First-principles data

monoclinic Y₂Zr (C2/m) was studied in r2SCAN meta-GGA, where its computed band gap equals 0.00 eV.
Y6AsP3Se2 (C2/m) was studied in r2SCAN meta-GGA, where its interband ε2 (3 eV) equals 8.3 and its interband ε2 (5 eV) equals 8.7.
tetragonal HfTi₂Ru₃ (P4/mmm) was studied in r2SCAN meta-GGA, where its quadrupole coupling size (Ti) equals 1.61 MHz and its highest NQR line (Ti) equals 0.345 MHz.
Within r2SCAN+rVV10, triclinic C₈H₈N₂O₃ (P-1) is found to have an elastic constant (C24) of 5.3 GPa, an elastic constant (C25) of -2.0 GPa, an elastic constant (C26) of -4.7 GPa, an elastic constant (C34) of 11.1 GPa, an elastic constant (C35) of 10.4 GPa and an elastic constant (C36) of -1.7 GPa.
Within r2SCAN meta-GGA, tetragonal ScHfRhZn (P4mm) is found to have a formation energy of -0.64 eV/atom.
monoclinic PdSnS₄ (P2/m) was studied in r2SCAN+rVV10, where its band centre from the valence band top (filled shells, S 3p) equals -2.56 eV.
Within r2SCAN+rVV10 shifted to the HSE06 gap, triclinic C₃BiH₉ (P-1) is found to have an onset of direct absorption at 1 per μm of 4.58 eV, a computed onset above band gap of 0.05 eV, an onset of direct absorption at 10 per μm of 4.80 eV, a direct absorption at 589 nm of 0.00 per μm and an efficiency of an ideal solar cell 0.5 μm thick by direct absorption of 0.0 %.
monoclinic lead titanate (PbTiO₃) (C2/m) was studied in r2SCAN+rVV10, where its energy above hull equals 127 meV/atom, its cohesive energy equals 5.79 eV/atom, its density equals 6.57 g/cm³ and its formation energy with spin-orbit coupling equals -2.413 eV/atom. Experiment gives PbTiO3 (P4mm) a density of 7.78 g/cm³ (ceramic). Experiment gives PbTiO3 (distorted CaTiO3 type, P4mm) a formation enthalpy of -286.5 kcal/mol (298 K).